Crystal & Case & Theory & Remark & Result \\
\hline
antiparallel bilayer of GaSe-type InS on SnSe2 sliding from AbC AccA to AbC BaaB stacking & atomic planes listed from the bottom, A/B/C for anions, layers strained to share one in-plane unit cell & optB86b-vdW & not checked against measurements & unit cell length a 3.849 angstrom; change in the electrostatic potential discontinuity, top-side minus bottom-side vacuum -49.2 mV; switchable P_2D (half the absolute change in vertical dipole per area) 0.218 pC/m \\
an antiparallel bilayer of CdI2-type PbCl2 sliding from AbC AcB to AbC BaC stacking & sites lettered from the bottom, anions in capitals & rev-vdW-DF2 & not checked against measurements & lattice const. (fixed to the 1L value) 4.307 angstrom; change in the electrostatic potential discontinuity, top-side minus bottom-side vacuum 161.5 mV; switchable P_2D (half the absolute change in vertical dipole per area) 0.715 pC/m; peak interlayer shear stress τ$_{max}$ 337 MPa; monolayer 2D elastic constant C11 17.0 N/m; monolayer 2D elastic constant C12 4.2 N/m \\
a bilayer of H-WSeTe (Se-W-Te from the bottom) sliding from AbA BaB to AbA CbC stacking & sites lettered from the bottom, anions in capitals & rev-vdW-DF2 & not checked against measurements & lattice const. (fixed to the 1L value) 3.414 angstrom; change in the electrostatic potential discontinuity, top-side minus bottom-side vacuum -49.4 mV; switchable P_2D (half the absolute change in vertical dipole per area) 0.219 pC/m \\
a parallel bilayer of GaSe-type AlS on HfS2 sliding from AbC AbbA to AbC BccB stacking & sites lettered from the bottom, anions in capitals, strained to a common lattice & rev-vdW-DF2 & not checked against measurements & unit cell length a 3.590 angstrom; change in the electrostatic potential discontinuity, top-side minus bottom-side vacuum -56.7 mV; switchable P_2D (half the absolute change in vertical dipole per area) 0.251 pC/m; peak interlayer shear stress (out of AbC AbbA stacking) 397 MPa \\
bilayer of BiTeBr (Te-Bi-Br from the bottom) on BiTeBr (Br-Bi-Te from the bottom) sliding from AcB CaB to AcB AbC stacking & stacking notation starts at the bottom, capitals mark anions & optB86b-vdW & not checked against measurements & lattice const. (fixed to the 1L value) 4.265 angstrom; change in the electrostatic potential discontinuity, top-side minus bottom-side vacuum 88.9 mV; switchable P_2D (half the absolute change in vertical dipole per area) 0.393 pC/m; monolayer 2D elastic constant C11 29.7 N/m; monolayer 2D elastic constant C12 8.0 N/m \\
HfSSe over ZrS$_2$ (Se, Hf and S planes from the bottom up) under AbC AcB-to-AbC BaC sliding & atomic planes listed from the bottom, A/B/C for anions, layers strained to share one in-plane unit cell & rev-vdW-DF2 & not checked against measurements & unit cell length a 3.667 angstrom; change in the electrostatic potential discontinuity, top-side minus bottom-side vacuum -133.2 mV; switchable P_2D (half the absolute change in vertical dipole per area) 0.590 pC/m \\